DFT results

We ran r2SCAN+rVV10 on a surface Al atom (bonded to 3 O and 2 F; 1.2 Å below the adsorbate-free surface's top heavy atom) beside reacted SiH2 (turned into FH2Si (with F from the slab, on Al)) on (0001) face of alpha-phase Al2O3, fluorinated to 15.3 bridging F per nm² (adsorbed at a surface density of 0.73 × 10¹⁴ per cm²) (remark: other products may be lower) and found that its shortest bond length Al-O is 1.84 Å, its longest bond length Al-O is 1.87 Å and its bond length Al-F is 1.84 Å.